Within r2SCAN+U, at the ground state's structure, Sr4PI5 (C2/m) is found to have an estimated depth of the Ce³⁺ 5d level below the conduction band edge of 0.83 eV.
Within DFT (r2SCAN), the C11b niobium disilicide(102) surface (I4/mmm) is found to have an electron work function of 4.57 eV. In experiments on NbSi2 (P6222), the work function is 4.2 eV.
Within DFT (r2SCAN), the (001) surface of Yb5Si3 (I4/mcm) is found to have an E_surf of 1.06 J/m2.
Within DFT (r2SCAN), the tetragonal Fe2CoAl4(211) surface (I4/mmm) is found to have an E_surf of 1.91 J/m2.
cubic Pd6PtCu (Fm-3m) was studied in DFT (r2SCAN) (remark: the magnetic order is undecided), where its magnetic moment equals 0.10 μB/atom.
Within r2SCAN+rVV10, the orthorhombic LaPS(100) surface (Pnma) is found to have an E_surf of 0.85 J/m2.
tetragonal MgTlAs (P4/nmm) was studied in optB86b-vdW, where its density equals 6.66 g/cc.
wolframite-type iron tungstate (element: O, u: W 2) was studied in r2SCAN+U with 2 eV on W, where its surface V_O formation energy equals 5.02 eV.